A germanium-on-tellurium substitution (6-fold site) in Bi2Te3-type In2Te3 (1 out of 21) was studied in rev-vdW-DF2, where its density of states within about 0.4 eV of the Fermi level equals 0.487 states/eV per atom.
Within HSE12s, SnCdSCl2 (No. 63) is found to have a mean electron effective mass of 0.43 electron masses.
Fe substituting for Al in Sr2AlNbO6 (Fm-3m) (1 in 4) was studied in PBEsol+SOC, where its net spin moment of the cell equals 1.007 μB, its largest spin moment on one atom equals 0.948 μB and its largest orbital moment on one atom, in size equals 0.409 μB.
an AlGa2Sr2(010) slab (No. 12) (film thickness 9.2 Å) was studied in DFT-PBEsol, where its work function equals 3.19 eV.
InAlS3 (R3c) was studied in SCAN, where its calculated band gap equals 2.12 eV.
A neutral missing chlorine atom in ZrBr2Cl (No. 38) (32-atom supercell, referenced to the pure elements) was studied in r²SCAN+rVV10 (remark: doubtful: it includes the strain energy of another functional's geometry), where its formation energy equals 4.57 eV.
ordered CaAl3.5Ga0.5 (No. 21) was studied in DFT-PBEsol, where its volume equals 20.6 Å³ per atom.
Within DFT (r2SCAN), an iron-on-zinc substitution in LiNbO3-type ZnGeO3 (1 out of 8) is found to have a largest spin moment on one atom of 3.547 μB.
Al6Zn2Fe (No. 189) was studied in LAK, where its density of states within about 0.4 eV of the Fermi level equals 0.368 states/eV per atom.
an AgSr4(001) slab (No. 87) (film thickness 8.1 Å) was studied in hybrid DFT (HSE06), where its work function equals 2.64 eV.
A neutral missing lanthanum atom in PdFeLa2O6 (No. 148) (30-atom supercell, referenced to the pure elements) was studied in r²SCAN+rVV10 (remark: not the ground state), where its formation energy equals 9.22 eV.
Within DFT (r2SCAN), a neutral platinum antisite on the selenium site (site 2 of 3) in a sheet of Ta2PtSe6 (27-site supercell) (remark: doubtful) is found to have a work function of 4.83 eV.
ordered Cs0.5Rb0.5CuF3 (No. 97) was studied in PET-MAD-S 1.6 (machine-learned potential), where its shear modulus (Hill average) equals 21.26 GPa, its Young's modulus (Hill average) equals 54.11 GPa, its highest zone-centre vibration of the computed cell equals 520.8 cm⁻¹, its energy of mixing from CsCuF3 and RbCuF3 in the I4/mcm structure equals 8.370 meV/atom, its Poisson's ratio (Hill average) equals 0.273 and its longitudinal speed of sound in a polycrystal equals 3.693 km/s.
an Ag2PO4(001) slab (No. 70) (film thickness 8.9 Å) was studied in DFT (LDA) (remark: doubtful: it includes the strain energy of another functional's geometry), where its surface energy equals 0.96 J/m².
A two-dimensional structure of ordered MoS0.5SeTe0.5 (No. 8) (layer number N = 1) was studied in r²SCAN+D3(BJ), where its formation energy equals -0.60 eV per atom.
Within TM, a lutetium-on-palladium substitution in Cu3Au-type Cu3Pd (1 out of 8) is found to have a density of states within about 0.4 eV of the Fermi level of 0.359 states/eV per atom.
Ta4Ti4C7N (No. 43) (dopants far apart) was studied in HISS, where its density of states within about 0.4 eV of the Fermi level equals 0.220 states/eV per atom.
NbTa2P3 (No. 155) was studied in PET-OMAD-S (machine-learned potential), where its volume equals 15.5 Å³ per atom.
Within optB88-vdW+U, MnUBa2O6 (No. 225) is found to have a largest spin moment on one atom of 4.140 μB.
Within TASK, a neutral sulfur antisite on the selenium site in PtY8Se3S4 (No. 166) (32-site supercell) is found to have a density of states within about 0.4 eV of the Fermi level of 0.398 states/eV per atom.
ordered FeCo2In0.75Ga0.25 (No. 221) was studied in PET-OMat-S (machine-learned potential), where its bulk modulus equals 164 GPa.
Within DFT (r2SCAN), the (10-10) surface of Ti5In (P-62m) (17.5 Å film) is found to have a surface energy of 2.23 J/m².
Within DFT-PBEsol, TiMo6Al (C2/m) is found to have a density of states within about 0.4 eV of the Fermi level of 0.717 states/eV per atom.
In5Ag2Sr (No. 71) was studied in hybrid DFT (HSE06), where its calculated band gap equals 0.00 eV.
Within DFT-PBEsol, InAgSeTe (No. 160) (remark: without LO-TO splitting) is found to have a highest zone-center phonon frequency of 171 cm⁻¹.
a GaIr2YSi(100) slab (No. 129) (film thickness 4.1 Å) was studied in hybrid DFT (HSE06) (remark: doubtful), where its density of states within about 0.2 eV of the Fermi level equals 0.256 states/eV per atom.
Within DFT-PBEsol, TiNiCo2Al10 (I4/mmm) is found to have a reflectance at 589 nm of 51.72 %, a refractive index at 589 nm of 3.751, an extinction coefficient at 589 nm of 2.917, a refractive index at 193 nm of 0.888 and an extinction coefficient at 193 nm of 2.653.
BiSF (No. 156) was studied in r²SCAN+D3(BJ), where its calculated band gap equals 1.79 eV.
The (001) surface of NaRuPb2O6 (P21/c) (4.0 Å film) was studied in DFT-PBEsol, where its electron affinity equals 4.60 eV.
a Ni2PtRh(110) slab (No. 99) (film thickness 5.7 Å) was studied in DFT-PBEsol, where its mean distance to the nearest neighbour equals 2.436 Å, its distance between the film's outermost nuclei equals 3.780 Å and its shortest distance between two atoms equals 2.342 Å.
Bi substituting for Si in Hf3Si2 (P4/mbm) (1 in 12) was studied in r²SCAN-L (remark: doubtful: it includes the strain energy of another functional's geometry), where its substitution energy equals 2.57 eV.
a Pd8W(110) slab (No. 139) (film thickness 17.4 Å) was studied in TASK, where its work function equals 4.25 eV.